HISS predicts that a MgLaSn(1 0 0) slab (P4/nmm, no. 129) (13.8 Å thick film) (remark: doubtful: it includes the strain energy of another functional's geometry) has an E_surf of 1.00 J/m².

PET-OMat-S (machine-learned potential) predicts that a CaCu₉Cd₂(1 0 0) slab (P4/mbm, no. 127) (4.1 Å thick film) has an E_surf of 1.25 J/m².

PET-MAD-S 1.6 (machine-learned potential) predicts that the (0001) surface of Mg6RhAg2 (P-3m1) (8.7 Å film) has an E_surf of 1.04 J/m².

SOGGA gives the (100) surface of U2Fe2Sn (P4/mbm) (10.8 Å film) (remark: doubtful: it includes the strain energy of another functional's geometry) an E_surf of 2.06 J/m².

PET-OMat-S (machine-learned potential) gives a Pd₄Au₃Al(1 0 0) slab (I4/mmm, no. 139) (8.2 Å thick film) an E_surf of 1.16 J/m².

optB88-vdW predicts that a Sr₂NiH₅(1 0 0) slab (I4mm, no. 107) (7.8 Å thick film) (remark: doubtful: it includes the strain energy of another functional's geometry) has an E_surf of 0.94 J/m².

DFT-HSE06 predicts that the (110) surface of WRu3Si2 (P4/mmm) (8.1 Å film) (remark: doubtful: it includes the strain energy of another functional's geometry) has an E_surf of 2.52 J/m².

SevenNet-0 (machine-learned potential) gives a CaMgSc₂Zn₄(101̄0) slab (R3̄m, no. 166) (4.1 Å thick film) an E_surf of 1.01 J/m².

MACE-MPA-0 (machine-learned potential) gives a Cd₂ZnSe₃(1 1 0) slab (Cmc2₁, no. 36) (4.1 Å thick film) an E_surf of 0.20 J/m².

PET-OMat-S (machine-learned potential) gives a Zn₃SSeTe(1 0 0) slab (Imm2, no. 44) (8.1 Å thick film) an E_surf of 0.26 J/m².

DFT-r2SCAN gives an IrCo₂Al₄(0001) slab (R3̄m, no. 166) (12.9 Å thick film) an E_surf of 1.91 J/m².

DFT-r2SCAN gives a GaAl₄N₅(1 0 0) slab (I4̄, no. 82) (3.5 Å thick film) an E_surf of 3.74 J/m².

OFR2 predicts that a CaY₂Cu(1 1 0) slab (P4/mmm, no. 123) (12.4 Å thick film) (remark: doubtful: it includes the strain energy of another functional's geometry) has an E_surf of 0.82 J/m².

DFT-PBEsol gives a Sc₈AgGa₂(1 1 0) slab (C2/m, no. 12) (8.9 Å thick film) an E_surf of 1.44 J/m².

DFT-HSE06 predicts that an AuCu₃(1 1 0) slab (Pmmm, no. 47) (4.3 Å thick film) (remark: doubtful: it includes the strain energy of another functional's geometry) has an E_surf of 1.11 J/m².

PBEsol+D3(BJ) gives the (001) surface of InAs (P42/mnm) (8.6 Å film) (remark: doubtful: it includes the strain energy of another functional's geometry) an E_surf of 0.75 J/m². Experimentally, InAs (F-43m) has a surface energy of 0.43 J/m² (single crystal, (110) face, indentation).

SOGGA gives a Fe₆ZrGe₄(0001) slab (R3̄m, no. 166) (6.6 Å thick film) (remark: not the ground state; doubtful: it includes the strain energy of another functional's geometry) an E_surf of 1.97 J/m².

PET-OMat-S (machine-learned potential) gives a Zr₂Pt₂GaBi(1 1 0) slab (I4̄2d, no. 122) (11.2 Å thick film) an E_surf of 1.42 J/m².

EAM (force field) predicts that a Ti₂Cu₃Al(0 1 0) slab (Cmmm, no. 65) (6.3 Å thick film) has an E_surf of 1.61 J/m².

DFT-PBEsol predicts that a NaCl-type PuSb(0 0 1) slab (15.3 Å thick film) has an E_surf of 0.75 J/m².

DFT-PBEsol gives a TaFeB₄(112̄0) slab (P6/mmm, no. 191) (7.7 Å thick film) an E_surf of 2.93 J/m².

r2SCAN+SOC predicts that a PdZn₈(1 0 0) slab (I4/mmm, no. 139) (8.1 Å thick film) (remark: doubtful: it includes the strain energy of another functional's geometry) has an E_surf of 1.04 J/m².

DFT-HSE06 gives a V₄SnC₂Se(112̄0) slab (P6̄m2, no. 187) (7.7 Å thick film) (remark: doubtful: it includes the strain energy of another functional's geometry) an E_surf of 1.84 J/m².

DFT-r2SCAN gives a V₅Mo₂(1 0 0) slab (C2/m, no. 12) (13.4 Å thick film) an E_surf of 3.10 J/m².